Computed values

| Crystal | Space group | Case | Theory | Remark | Density of electronic states g(E) within roughly 0.2 eV on either side of the Fermi level [states/eV per atom] |
|---|---|---|---|---|---|
| rock-salt NZr | Fm-3m, no. 225 | (110) face, 4.8 Å film | r²SCAN | - | 0.620 |
| ZrCuSiAs | P4/nmm | (100) surface, 5.5 Å film | r²SCAN | - | 0.564 |
| tetragonal rhodium nickel arsenide (RhNiAs) | P4/nmm, no. 129 | (001) face, 12.2 Å film | GGA-PBEsol | - | 0.336 |
| NiCu4 intermetallic | - | (001) thin film, about 11 Å thick ({311} on the underlying cubic axes) | GGA-PBEsol | - | 0.513 |
| PtNiSi2 | - | (010) film, about 12 Å thick (on the ordered crystal's own axes), with Pd for the outermost Pt | GGA-PBEsol | - | 0.463 |
| ZrTiSi4 | Pmmn | (010) surface, 7.2 Å film | DFT-LDA | doubtful | 0.363 |
| bcc Mo | - | (111) face, 5.5 Å film | LDA (VWN) | - | 1.301 |
| cubic AuLiGa intermetallic | F-43m, no. 216 | (110) face, 19.1 Å film | r²SCAN | - | 0.391 |